Computed values

According to DFT (r2SCAN), Al on BeTe(110) has an interface energy E_int of 0.703 J/m².